Q: What does optPBE-vdW give for Li_Ni in Sc4Ni2ZnGa (R-3m, No. 166) (substitution level 1/8)?
A: The electronic DOS in a window of about ±0.4 eV centered on the Fermi energy is 0.746 states/eV per atom.

Q: What does TM give for Sc4Mo4Cr15Co (R3m, No. 160)?
A: The electronic DOS in a window of about ±0.4 eV centered on the Fermi energy is 0.930 states/eV per atom.

Q: What does r²SCAN give for N substituting for O (site 1 of 6) in monoclinic BaIrO3 (C2/m) (1 in 18)?
A: The electronic DOS in a window of about ±0.4 eV centered on the Fermi energy is 0.401 states/eV per atom, the degree of spin polarisation around EF is -0.37 %, the net spin magnetic moment per cell is 1.137 μ_B and the maximum spin magnetic moment on a single atom is 0.407 μ_B.

Task: estimate the rVV10 result for Li substituting for Se (site 2 of 3) in ZrSe3 (P21/m) (1 in 24).
Answer: electronic DOS in a window of about ±0.4 eV centered on the Fermi energy 0.129 states/eV per atom

Task: estimate the PBEsol result for S_P (4-fold site) in Ca2Pt7GaP3 (F222, No. 22) (substitution level 1/12) (remark: doubtful: it relaxed to a cell whose proportions differ from the given one's by over 8%).
Answer: electronic DOS in a window of about ±0.4 eV centered on the Fermi energy 0.324 states/eV per atom

Task: estimate the r²SCAN result for Nb2SnPb3 (Fdd2).
Answer: electronic DOS in a window of about ±0.4 eV centered on the Fermi energy 0.527 states/eV per atom, shear modulus (VRH average) 43.25 GPa, VRH Young's modulus 112.3 GPa, mixing energy relative to NbSn2 and NbPb2 in the Fddd structure 8.394 meV atom⁻¹, Poisson's ratio (Voigt–Reuss–Hill average) 0.298 and polycrystalline longitudinal sound velocity 3.741 km/s

Task: estimate the r2SCAN+SOC result for Y6PtIn2 (P-62m).
Answer: electronic DOS in a window of about ±0.4 eV centered on the Fermi energy 1.222 states/eV per atom

Task: estimate the HSE06 result for Hf4GaSnN2 (P-6m2).
Answer: electronic DOS in a window of about ±0.4 eV centered on the Fermi energy 0.286 states/eV per atom

Q: What does r²SCAN give for HfPtGa6 (R-3m, No. 166)?
A: The electronic DOS in a window of about ±0.4 eV centered on the Fermi energy is 0.274 states/eV per atom.

Task: estimate the AM05 result for Sn substituting for Pd (11-fold site) in Pd2Ge (P31m) (1 in 18).
Answer: electronic DOS in a window of about ±0.4 eV centered on the Fermi energy 0.251 states/eV per atom

Task: estimate the PBEsol result for Ru_Co⁰ (next to 9 Co and 3 Ni) in RuCo2Ni (P3m1, No. 156) (36-atom supercell).
Answer: electronic DOS in a window of about ±0.4 eV centered on the Fermi energy 1.267 states/eV per atom, degree of spin polarisation around EF -13.65 % and maximum spin magnetic moment on a single atom 1.720 μ_B

Q: What does PBEsol give for Sr2Cu2GeSi (P4mm, No. 99)?
A: The electronic DOS in a window of about ±0.4 eV centered on the Fermi energy is 0.496 states/eV per atom.

Q: What does PBEsol give for a neutral V-on-Al antisite (site 2 of 2) in V12Al3Ge (Pmmm) (32-atom cell)?
A: The electronic DOS in a window of about ±0.4 eV centered on the Fermi energy is 1.267 states/eV per atom.

Q: What does PBEsol give for Y2FeIn8 (Cmmm, No. 65) (remark: not the ground state; doubtful)?
A: The electronic DOS in a window of about ±0.4 eV centered on the Fermi energy is 0.532 states/eV per atom.

Task: estimate the r²SCAN result for CrRh3 (Pm-3m, No. 221).
Answer: electronic DOS in a window of about ±0.4 eV centered on the Fermi energy 1.032 states/eV per atom, degree of spin polarisation around EF 24.84 % and maximum spin magnetic moment on a single atom 2.920 μ_B

Q: What does BEEF-vdW give for UTcC2 (Pnma, No. 62)?
A: The electronic DOS in a window of about ±0.4 eV centered on the Fermi energy is 1.312 states/eV per atom.

Task: estimate the r²SCAN result for Ti2Ta3NbMo10 (Pmmm, No. 47).
Answer: electronic DOS in a window of about ±0.4 eV centered on the Fermi energy 0.792 states/eV per atom and mixing energy relative to TiTa2Mo5 and TiNb2Mo5 in the I4/mmm structure -0.272 meV atom⁻¹

Q: What does HSE06 give for Zr2Ti3RuN6 (C2/m, No. 12)?
A: The electronic DOS in a window of about ±0.4 eV centered on the Fermi energy is 0.284 states/eV per atom.

Q: What does r2SCAN+SOC give for Ta substituting for Ti in Ti2GaC MAX phase (P63/mmc) (1 in 16)?
A: The electronic DOS in a window of about ±0.4 eV centered on the Fermi energy is 0.345 states/eV per atom.

Task: estimate the r2SCAN+SOC result for Zr substituting for Y (site 2 of 2) in LaY4Cu5 (P4/mmm) (1 in 16).
Answer: electronic DOS in a window of about ±0.4 eV centered on the Fermi energy 0.691 states/eV per atom

Task: estimate the optB88-vdW result for SrNiCuZn (R3m, No. 160).
Answer: electronic DOS in a window of about ±0.4 eV centered on the Fermi energy 0.492 states/eV per atom

Q: What does HSE12 give for IrPdSi (F-43m, No. 216)?
A: The electronic DOS in a window of about ±0.4 eV centered on the Fermi energy is 0.284 states/eV per atom.

Q: What does HISS give for Ba3SrPt (R-3m, No. 166)?
A: The electronic DOS in a window of about ±0.4 eV centered on the Fermi energy is 0.634 states/eV per atom.

Task: estimate the HSE12 result for Rh_Nb⁰ in NbRh2Pt (P4/mmm, No. 123) (32-atom supercell).
Answer: electronic DOS in a window of about ±0.4 eV centered on the Fermi energy 0.505 states/eV per atom

Task: estimate the PBEsol result for W_Co⁰ in WMoRu5Co (Amm2, No. 38) (32-atom supercell).
Answer: electronic DOS in a window of about ±0.4 eV centered on the Fermi energy 0.914 states/eV per atom

Q: What does SG4 give for CaMgAu2 (P4/mmm, No. 123)?
A: The electronic DOS in a window of about ±0.4 eV centered on the Fermi energy is 0.400 states/eV per atom.

Task: estimate the r²SCAN result for Ga_Ge (site 4 of 7) in Ge13C (I-4m2, No. 119) (substitution level 1/26).
Answer: electronic DOS in a window of about ±0.4 eV centered on the Fermi energy 0.126 states/eV per atom

Q: What does r²SCAN give for Pt2Al3 (P-3m1)?
A: The electronic DOS in a window of about ±0.4 eV centered on the Fermi energy is 0.180 states/eV per atom.

Q: What does LDA give for a neutral Ti-on-Hf antisite in Hf3Zr3TiN8 (R-3m) (30-atom cell)?
A: The electronic DOS in a window of about ±0.4 eV centered on the Fermi energy is 0.259 states/eV per atom.

Q: What does PBEsol give for C_B in Mg2B (C2/m, No. 12) (substitution level 1/18)?
A: The electronic DOS in a window of about ±0.4 eV centered on the Fermi energy is 0.308 states/eV per atom.

Task: estimate the HSE06 result for Ag_Rh in Ca2Rh3As (R-3m, No. 166) (substitution level 1/12).
Answer: electronic DOS in a window of about ±0.4 eV centered on the Fermi energy 0.351 states/eV per atom

Q: What does PBEsol give for Ir substituting for Co (next to 9 Co and 3 Mo) in MoCo5 (P-62m) (1 in 30)?
A: The electronic DOS in a window of about ±0.4 eV centered on the Fermi energy is 1.206 states/eV per atom, the degree of spin polarisation around EF is -13.86 % and the maximum spin magnetic moment on a single atom is 0.949 μ_B.